Formula & Space group & Theory & Wave-like tunneling fraction of the lattice thermal conductivity at room temperature from r2SCAN with van der Waals corrections [%] & Mode-averaged phonon linewidth normalized by frequency at room temperature in r2SCAN with van der Waals corrections [%] & Phonon mean-free-path at a normalised accumulated thermal conductivity of 0.5 at room temperature (Peierls–Boltzmann equation, r²SCAN) [nm] & Lattice contribution to the thermal conductivity at room temperature (directional average, single isotope per element, r2SCAN + BTE) [W/mK] & Fractional four-phonon contribution to the inverse lifetime of heat-carrying phonons at room temperature from Boltzmann transport theory at the r2SCAN level [%] & Largest principal value of the r2SCAN BTE lattice thermal conductivity tensor at room temperature [W/mK] \\
\hline
AgIn5Te8 & P-42m & r2SCAN+rVV10 & 5 & 1.7 & 31.8 & 1.81 & 18 & 2.16 \\